Simulation summary

crystal	system	functional	remark	result
gas-phase dissociative ionization e⁻ + butyrolactone → C4H5O2 (SMILES O=C1[CH]CCO1) + H⁺ + 2 e⁻	parent molecule: γ-butyrolactone	r2SCAN-D4//ωB97X-D3(BJ)	-	reaction threshold energy from thermochemistry at 0 K 17.36 eV
fcc Cu symmetric tilt Σ5 (210)/[001] GB with Ta solute	area per solute atom of 0.86 nm²	r2SCAN	this method missed its lab check	solute segregation energy to the lowest-energy site from a substitutional site in bulk Cu (negative if bound) -0.55 eV
rutile TiO2 with 2 La for Ti and 1 O vacancy in 16 formula units	lowest arrangement found, stress-free, space group P1	r2SCAN+rVV10	not checked against measurements; the rutile cell is partly reconstructed; the rutile cell can't hold a distortion that may lower it	mean titanium–ligand distance 1.918 Å; shortest Ti bond length 1.778 Å; effective coordination number of Ti 5.1; largest deviation of Ti from its ideal lattice site 0.62 Å; mean lanthanum–ligand distance 2.382 Å; shortest La bond length 2.295 Å
hydrogen interstitial close to the amorphous HfO2/amorphous InGaZn4O7 interface	on the a-HfO2 side, 1.1 Å from interface 1, bonds: 1 O at charge +1, 1 Hf and 1 Zn at charge -1	TASK	one site in one model; one charge is only metastable; its depth differs with its charge; the same calculation in HSE06 missed its lab check	(+1/-1) charge transition level above the VBM of amorphous InGaZn4O7 2.43 eV
Si(111) with one H on each top Si atom	etch step (*Si)GeF3 + HF(g) + H2O(g) → *SiH + GeF4(g) + H2O(g) (HF breaking the last Ge-Si back bond, with H2O as the proton's relay), 1.15 nm² surface cell	r2SCAN+rVV10	not checked against measurements	co-adsorption energy of both molecules before reaction (negative if bound) -0.99 eV; ΔE_rxn (separated reactants → separated products) 0.31 eV; E(adsorbed products) − E(separated reactants) -0.46 eV; total desorption energy of both volatile products 0.77 eV
interstitial O in amorphous In-Ga-Zn oxide (In:Ga:Zn = 4:1:1)	at a site where it rests at charge 0 as a peroxide ion, with O bonded to Zn at 2.08 Å, In at 2.16 Å, and O bonded to In at 2.18 Å, In at 2.31 Å, Zn at 2.36 Å	DD-PBE0	a learned potential made the glass; not checked against measurements, and a related check on crystals missed; a single hole may be bound too weakly; one site in one model	effective electron–electron correlation energy U -0.86 eV
bare Ir(111)	surface Ir atom (bonded to H and 9 Ir, and to Al of the adsorbate; 0.1 Å above the adsorbate-free surface's top heavy atom) beside reacted AlHMe2 (split into CH3Al (on Ir), H (on Ir) and CH3 (on Ir)), coverage 0.98 per nm²	r2SCAN+rVV10	other products may be lower	bond distance R(Ir–H) 1.61 Å; minimum Ir–Ir bond length 2.69 Å; longest Ir-Ir bond distance 2.82 Å; bond length between surface Ir and adsorbate Al 2.52 Å
CO2* → CO* + O* on the Ni/Si-terminated NiSi(010) surface (lattice parameters b < a < c)	-	RPBE//rev-vdW-DF2	-	barrier height from the adsorbed reactant to the transition state 0.60 eV; Ea,app (from the gas-phase reactant) 0.21 eV
amorphous Si2N2O	reaction Si-N + H2O → Si-OH + H-N of one molecule with one Si-N bond, at one 1.88 Å bond picked for a low transition state, with the attacked Si bonded to 4 N, and the leaving N to 3 Si at angles of 89° and 156° to the bond	r2SCAN on r2SCAN+rVV10 geometries	the same calculation in r2SCAN+rVV10 missed its lab check on reaction energies; a learned potential made the glass	energy change on reaction, starting from the free gas and the gas-free glass (negative when favoured) -1.18 eV
melt-quenched amorphous InGaZnO4 (quench rate 3 K/ps)	O atom (bonded to 2 In and 2 Ga; to 1 In and 2 Ga without the defect; 3.53 Å from the defect) at an O vacancy (charge +2; the missing O was bonded to 2 In, 1 Ga and 1 Zn; nearest metals In at 2.0 Å, Zn at 2.1 Å, Ga at 2.3 Å, In at 2.8 Å and In at 2.8 Å)	r2SCAN	not checked against measurements; a learned potential made the glass; includes a lasting rearrangement of the glass; without the cell's charged background, about 0.2 eV higher per unit of positive charge; with the core hole its sign may differ	initial-state O 1s binding energy relative to the average for oxygen in the defect-free film 0.19 eV; ΔEB(O 1s, initial state) with respect to the same site in the defect-free cell -0.02 eV
H migration toward the interior of RhAl at its Al/Rh-terminated (110) facet	1.3 H/nm², most stable surface site → most stable subsurface site within the top 2.15 Å, no tunneling correction	BEEF-vdW + harmonic transition-state theory on rescaled rev-vdW-DF2 geometries and vibrations	not checked against measurements	common logarithm of the first-order rate constant (s⁻¹) at 200 °C -0.4; common logarithm of the first-order rate constant (s⁻¹) at 300 °C 2.0; common logarithm of the first-order rate constant (s⁻¹) at 400 °C 3.7
gas-phase silylation SiH(N(CH3)2)3 + SiH4 → CH3N(CH3)Si(N(CH3)2)(SiH3)N(CH3)CH3 + H2	-	ωB97X-D3(BJ)	-	Si-Si distance (new bond in the first product) 2.34 Å; Si-Si Mayer bond order (new bond in the first product) 0.95; net atomic charge on the first product's reaction-site Si from Hirshfeld population analysis 0.35 e; d(H–H) of the new bond in the second product 0.76 Å; second-product Mayer bond order for the new H-H bond 1.00